compound & space group & system & theory & result \\
\hline
CsSb2O4(PO4) & C2/m & - & r2SCAN meta-GGA & heat of formation -1.93 eV atom⁻¹ \\
IrZn2Si & P6_3/mmc & 193Ir Mössbauer spectrum & r2SCAN meta-GGA & isomer shift (IS) at the Ir site relative to Ir metal 0.56 mm/s \\
NiRuGe2 & Pmc2_1 & - & r2SCAN meta-GGA & g(E_F) 0.14 per eV per atom \\
La8CoNiIr2 & Cmmm & - & r2SCAN meta-GGA & total magnetic moment per atom 0.00 Bohr magnetons per atom \\